Calculated properties

[PBEsol+DMFT at 600 K, paramagnetic] MgMnCl4 (P2/c), double counting: following, kelvin: 600: DMFT long-time local moment along one axis in the paramagnetic state, maximum over sites = 4.9 μ_B, largest instantaneous local magnetic moment along one axis from DMFT = 4.88 μ_B
[r²SCAN+U] Co2CrAsO6 (R3): volumetric mass density = 5.83 g/cm^3
[r²SCAN+U] MnFe₂O₄ (Pmn2₁): magnetic moment per atom = 0.0 μB per atom [measured: MnFe2O4 (spinel, Fd-3m): saturation moment per atom = 0.714 μB (0 K)]
[r²SCAN+rVV10] Na₂SrGeSe₄ (I-42m): average volume per atom = 27 Å^3/atom